First-principles data

## H-covered Ge(111) with one adatom bound to each topmost Ge, etch step (*Ge)3GeH + H2O(g) → (*Ge)3Ge(OH) + H2(g) (H2O replacing H), 1.25 nm² cell
transition-state theory on rev-vdW-DF2//r2SCAN+rVV10 results
remark: r2SCAN+rVV10 missed its lab check on barriers
log10 of the rate of crossing the barrier in s⁻¹ (from the gas at 1 Torr, per free site, 25 °C): -21.0
log10 of the rate of crossing the barrier in s⁻¹ (from the gas at 1 Torr, per free site, 250 °C): -10.8
log10 of the rate of crossing the barrier in s⁻¹ (from the gas at 1 Torr, per free site, 600 °C): -5.2
log10 of the rate constant of crossing the barrier in s⁻¹ (from the adsorbed state, 25 °C): -14.8

## freestanding (010)-oriented ZrO2 thin film 7 cation layers thick, cut from the ferroelectric orthorhombic Pca2_1 phase, polar axis c, bare
r2SCAN+rVV10 results
remark: not checked against measurements
surface energy (mean of both faces): 2.14 J/m²
energy relative to the bulk monoclinic (P21/c) phase: 546.1 meV per cation
energy of the crystal that it was cut from relative to the bulk monoclinic (P21/c) phase: 34.8 meV per cation
magnitude of the difference between its faces' vacuum levels: 0.14 eV

## gaseous RhCp(OH2)⁺, cation of: aqua(cyclopentadienyl)rhodium
ωB97M-V//ωB97X-D3(BJ) results
ground-state spin multiplicity: 2

## bare NiAl(110), surface Ni atom (bonded to H, 6 Al and 4 Ni, and to Si of the adsorbate; level with the adsorbate-free surface's top heavy atom; one of 2 alike) beside intact adsorbed Si2H6, coverage 1.08 per nm²
RPBE ΔSCF on r2SCAN+rVV10 geometries results
remark: its lab check passed, but had no case like this; partly dissociated, with a bond stretched by over 18%
core-level Ni 2p3/2 binding energy (from the Fermi level, calibrated to one measured line): 853.21 eV
core-level Ni 2p3/2 binding-energy shift (relative to the substrate's own line): 0.34 eV

## two-atom system of uncharged Ca and Br in free space, lowest electronic state found, relative to the separate atoms
scalar-relativistic CCSD(T) results
remark: not checked against measurements; less sure, as one determinant describes the pair poorly
interaction energy (1.2 Å apart): 59.70 eV

## amorphous Ta2O5 surface with an OH density of 4.7 nm⁻², RuO4 adsorbed, 1.27 nm² cell
r2SCAN+rVV10 results
remark: not checked against measurements; one patch of a glass that a learned potential made; the slab has a lower form
molecular adsorption energy (negative if bound): -0.76 eV

## Pb in Fm-3m, close-packed step with a triangular microfacet (type B) between (111) terraces, unreconstructed, one layer high, from the vicinal (332) surface with terraces 16.1 Å wide
RPBE on rescaled PBEsol geometries results
remark: the same calculation in r2SCAN+rVV10 missed its lab check; not converged with the slab's thickness or the k-mesh
step formation energy per period: 55 meV
step formation energy per length: 15.1 meV/Å

## nitrogen substituting for oxygen in amorphous indium gallium zinc oxide (In:Ga:Zn = 1:1:2), charge +1, as N bonded to an O, with O bonded to Zn at 2.11 Å, In at 2.13 Å, Zn at 2.50 Å, and N bonded to Zn at 1.92 Å, Zn at 1.99 Å, In at 2.19 Å
r2SCAN results
remark: a learned potential made the glass
O-N bond length: 1.510 Å
highest harmonic wavenumber of the defect's atoms, with the host held: 785 cm-1
Bader charge of that O: -0.88 e
Bader charge of that N: -0.86 e

## orthorhombic Pca2_1 HfO2:Zr with Zr on 50% of cation sites and the dopants put into adjacent cation planes in turn, the planes normal to the polar phase's c axis, stress-free, Hf16Zr16O64 cell, uniform polarization reversal through the tetragonal structure
PBEsol results
remark: the same calculation in r2SCAN+rVV10 missed its lab check; real films switch at far lower fields
intrinsic coercive field from the path's steepest slope (forward): 14.2 MV/cm
intrinsic coercive field from the path's steepest slope (backward): 14.1 MV/cm

## tungstenite (S2W) in P63/mmc, Al at an interstitial site
HSE06 results
remark: a lower state may be missing; a further charge may be stable; this method missed its lab check
lowest stable charge: 0.00 e

## surface-bound SiCl2 on silicon-terminated tetragonal MoSi2(112)
RPBE//rev-vdW-DF2 results
remark: the same calculation in rev-vdW-DF2 missed its lab check on binding energies
harmonic free energy of adsorption at 10 Pa (200 °C): -0.09 eV
harmonic free energy of adsorption at 10 Pa (300 °C): 0.17 eV
harmonic free energy of adsorption at 10 Pa (400 °C): 0.43 eV

## reaction TaCpN(CO)* → TaCpN* + CO* on N-terminated ε-TaN(10-11)
r2SCAN+rVV10//rev-vdW-DF2 results
remark: this method puts whole depositions too far uphill
reaction energy (each species adsorbed separately): 0.11 eV

## the reaction Ti(N(CH3)2)2* + H* → Ti(N(CH3)2)* + HN(CH3)2* on Al-terminated γ-TiAl(110)
optB88-vdW//rev-vdW-DF2 results
remark: this method puts whole depositions too far uphill
reaction energy (each species adsorbed separately): 1.14 eV

## ZrN in Fm-3m, dissolved Al, rich limits set by the pure elements or spontaneous vacancies, ignoring other compounds
RPBE on r2SCAN geometries results
remark: the same calculation in r2SCAN missed its lab check
equilibrium activation energy of diffusion by Zr vacancies, from its most stable site (Zr-rich): 5.39 eV
equilibrium activation energy of diffusion by N vacancies, from its most stable site (Zr-rich): 4.90 eV
equilibrium activation energy of diffusion by Zr vacancies, from its most stable site (N-rich): 3.42 eV
equilibrium activation energy of diffusion by N vacancies, from its most stable site (N-rich): 10.81 eV

## Cu in Fm-3m, Cu-site Pb at the energy barrier top for 1/2[1-10] shear on (110)
r2SCAN results
Bader charge of Pb (on the site nearest the fault plane): 0.18 e
distance from Pb to its nearest atom (on the site nearest the fault plane): 2.498 Å
Bader charge of Pb (far from the fault): 0.12 e
distance from Pb to its nearest atom (far from the fault): 2.64 Å
relaxation volume (far from the fault): 14.1 Å³

## elementary step SiH2I* → SiHI* + H* on the Ni-terminated (100) surface of δ-Ni2Si (axes b < a < c)
harmonic transition-state theory on rev-vdW-DF2 results
remark: this method missed its lab check on barriers
log10 of the backward rate constant in s⁻¹ (300 °C, per site at unit coverages): 10.7

## gaseous GaMe(O2CH)⁺, singlet, cation of: (formato)(methyl)gallium
ωB97X-D3(BJ) results
Hirshfeld charge on the Ga atom: 0.89 e
Hirshfeld charge on the methyl ligand: 0.11 e
Hirshfeld charge on the formato ligand: 0.01 e

## single Cs atom on freestanding 1H-WS2 monolayer with an S divacancy formed by removing the top and bottom S atoms of one column
HSE06+rVV10 on r2SCAN+rVV10 geometries results
remark: the same calculation in r2SCAN+rVV10 missed its lab check
binding energy (at its deepest site, against the free atom, positive if bound): 2.95 eV
energy relative to the free atom (at the transition state for passing through): 6.91 eV
energy relative to an adatom on the pristine sheet (at its deepest site): -1.31 eV
energy relative to an adatom on the pristine sheet (at the transition state for passing through): 8.55 eV

## α-cristobalite SiO2(101) with 4.9 single silanols per nm², surface O atom (bonded to Si, and to Si of the adsorbate; 0.1 Å above the adsorbate-free surface's top heavy atom) beside the adsorbed product of the step O-SiH2(NEt2)* + N2O → O-SiH(NEt2)(OH)* + N2 (earlier: SiH2(NEt2)2 binds at O-H and loses NEt2 as HNEt2), coverage 0.61 per nm²
r2SCAN+rVV10 results
remark: the product may have lower forms
bond length O-Si: 1.60 Å
bond length O-Si (to the adsorbate): 1.62 Å

## a-Si3N4 surface bearing 4.3 NH2 groups and 4.3 NH groups per nm², reaction N-H* + WCl5 → N-WCl4* + HCl at a full inhibitor layer of acetic acid (bound by AcOH + NH2* → C2H3O2* + NH3; 4.3 per nm²), 1.16 nm² cell, gas at 10 Pa
transition-state theory on HSE06-D3(BJ)//r2SCAN+rVV10 results
remark: not checked against measurements; its edge-sharing tetrahedra may be unusually reactive; one patch of a glass that a learned potential made; the slab has a lower form; with estimated vibrations
log10 of the net rate per site in s⁻¹, ignoring competing reactions (250 °C): -7.5
log10 of the net rate per site in s⁻¹, ignoring competing reactions (400 °C): -6.3
log10 of the net rate per site in s⁻¹, ignoring competing reactions (550 °C): -5.5

## diamond cubic Si, substitutional Cl impurity, net spin 0 μB at charge +1 and 1 μB at charge 0
r2SCAN results
remark: the spin is unsure; may be a broken-symmetry spin state; such values missed their lab check
emission width at 0 K (hole capture at charge 0): 0.07 eV

## CMo2 in Pbcn, solute Ni atoms, rich limits set by the pure elements or spontaneous vacancies, ignoring other compounds
optB86b-vdW on r2SCAN geometries results
remark: the same calculation in r2SCAN missed its lab check; this route is in doubt
equilibrium activation energy of diffusion by Mo vacancies, from its most stable site (Mo-rich): 5.08 eV
equilibrium activation energy of diffusion by Mo vacancies, from its most stable site (C-rich): 4.80 eV

## one Rh atom on unsupported monolayer hexagonal BN containing a Stone-Wales defect, where it lands from below
r2SCAN+rVV10 results
remark: this method missed its lab check; the atom heals the defect
height above the sheet's mid-plane: -2.14 Å

## bixbyite In2O3, complex of N at the O position and W at the In position, charge +2, on the In site with 6 O at 2.13 to 2.23 Å, atom: N with 1 W at 1.80 Å and 3 In at 2.32 to 2.39 Å, part of the defect
PBEsol ΔSCF on r2SCAN geometries results
remark: such values missed their lab check
core-level N 1s binding-energy shift (relative to N on O's site at charge -1): 2.12 eV